## MoSi₂ [I4/mmm, #139], Ta impurity, element-rich limits at μi = μi(pure element) or where a vacancy formation energy reaches zero, other compounds neglected
optB86b-vdW on r2SCAN geometries results
remark: the same calculation in r2SCAN missed its lab check; may not be converged with the cell's size; this route is in doubt
Mo-rich equilibrium activation enthalpy of diffusion via V_Mo, with its most stable site as the zero of energy: 9.59 eV
Q (V_Mo mechanism, equilibrium, Si-rich, from the most stable site): 8.21 eV